First-principles data

reaction MoCp2Cl2* + H* → MoCpCl2* + CpH* on Mo(110) precovered with 11.4 H per nm², cell cross-section 1.75 nm^2 | RPBE//rev-vdW-DF2 (remark: an adsorbed state may be short-lived; only an estimate, as no saddle converged) | activation energy relative to the separately adsorbed reactants: 1.38 eV